DFT results

## lone Mo adatom on the Ti-alloyed W(110) surface, with Ti in 25% of top-layer sites
r2SCAN+rVV10 results
remark: the added element's arrangement is assumed
adatom–W bond length (shortest) at the most stable site: 2.46 Å
adatom height at the lowest-energy site, relative to the outermost atom of the clean surface: 1.72 Å
Bader partial charge at the energetically preferred site: -0.21 e
adatom local spin magnetic moment, magnitude, by Hirshfeld analysis at the energetically most favorable site: 0.00 μB

## amorphous Si3N4 surface with 4.3 F/nm² and 4.3 NH/nm², etch step (*N)3SiF + HF(g) + H2O(g) → (*N)2SiF2 + *NH + H2O(g) (HF breaking the Si-N back bond, with H2O as the proton's relay), at the Si that starts bonded to F at 1.58, N at 1.73, N at 1.77 and N at 1.80 Å, whose 1.77 Å bond breaks, 1.16 nm² cell
r2SCAN+rVV10 results
remark: one patch of a glass that a learned potential made; one site of one small amorphous model; the surface is metastable, as it has a lower form
calculated energy gap E_g of the thin slab with its surface states prior to the reaction: 4.04 eV
calculated thin-slab energy gap at the reaction saddle point, taking surface states into account: 4.12 eV

## SiO2 on the (001) surface of Si0.5Ge0.5 constrained in plane to the silicon lattice, Ge atom (bonded to 2 Si at 2.38 Å and 2 Ge at 2.41 to 2.42 Å; 9.0 Å into the Si0.5Ge0.5 from the interface) in a stack
PBEsol ΔSCF on HSE06 geometries results
remark: atoms' shifts narrowly missed their lab check; one small model of the interface; the alloy is an ordered stand-in
Ge 2p binding energy shift relative to the average inside the Si0.5Ge0.5 layer: -0.01 eV
initial-state contribution to the Ge 2p core-level shift relative to the mean line inside the Si0.5Ge0.5: -0.01 eV
final-state screening component of the Ge 2p XPS shift from the mean line in the bulk-like region of the Si0.5Ge0.5: 0.00 eV

## clean (111) surface of rhodium, C atom (bonded to H and 2 C, and to Rh of the surface) of intact adsorbed hexafluoroacetylacetone (enol), coverage 1.01 per nm²
PBEsol ΔSCF on r2SCAN+rVV10 geometries results
remark: its lab check passed, but had no case like this
C 1s XPS peak position on a Fermi-referenced binding-energy scale calibrated with one measured line: 284.46 eV